Computed values

Ga in +2% strained Si(001) in the presence of Br (Δμ = −0.08 eV) by VASP (PBE) => excess surface free energy per unit area 0.343 J m⁻², Δμ at which the surface clears -0.971 eV, average surface stress -0.116 N/m, distance to the nearest boundary in the phase diagram 0.84 eV, ΔE_seg -0.230 eV
Si in +1% strained Ge(001) in the presence of Te (Δμ = −0.09 eV) by our DFT code (r2SCAN) => excess surface free energy per unit area 0.231 J m⁻², Δμ at which the surface clears -0.928 eV, average surface stress -0.420 N/m, distance to the nearest boundary in the phase diagram 0.84 eV, ΔE_seg -0.0977 eV